* TiN(111), with a full layer of O in the places of the next N, and H on one O in three, tetrakis(dimethylamido)hafnium adsorbed on a full inhibitor layer of trimethoxy(propyl)silane (bound by Si(nPr)(OMe)3 + H* → SiC5H13O2* + CH4O; 1.8 per nm²), 1.62 nm² cell: optB88-vdW//r²SCAN+rVV10 (remark: not checked against measurements) non-dissociative adsorption energy (negative if bound) -1.22 eV